Calculated properties

1. dolomite-type BaTiB2O6 (10-14): r²SCAN ionization energy 6.17 eV
2. GaZn2O2N (100) [Cmc2_1]: r²SCAN+rVV10 ionization energy 5.78 eV
3. Ga2SrTe4 (011) [Cccm]: r²SCAN ionization energy 5.71 eV
4. SnHgRb2Te4 (110) [I-42m]: r²SCAN ionization energy 3.44 eV
5. V3Sr2O9 (010) [Cc]: r²SCAN ionization energy 5.01 eV
6. GaCdCuS3 (011) [C222_1]: r²SCAN ionization energy 5.48 eV
7. trigonal kalsilite (AlKSiO4), (10-10) surface plane: r²SCAN+rVV10 ionization energy 4.44 eV
8. CaGd2O4 [Pnma], (001) surface: r²SCAN ionization energy 5.86 eV
9. cubic RuTe2 (100): r²SCAN ionization energy 5.04 eV
10. CdSe2O5 (11-1) [C2/c]: r²SCAN+rVV10 ionization energy 6.76 eV
11. TiLa2CaO6 (111) [P2_1/c]: r²SCAN+rVV10 ionization energy 5.78 eV
12. AlGeTe (0001) [R-3m]: r²SCAN+rVV10 ionization energy 5.02 eV
13. Al2CaSe2S2 (011) [Cccm]: r²SCAN+rVV10 ionization energy 6.76 eV
14. HfGeS3 (001) [Pnma]: r²SCAN+rVV10 ionization energy 5.86 eV
15. matlockite-type BaIF (001) [P4/nmm]: r²SCAN ionization energy 6.99 eV
16. ZnTaO3 [P-1], (102) surface: r²SCAN ionization energy 5.89 eV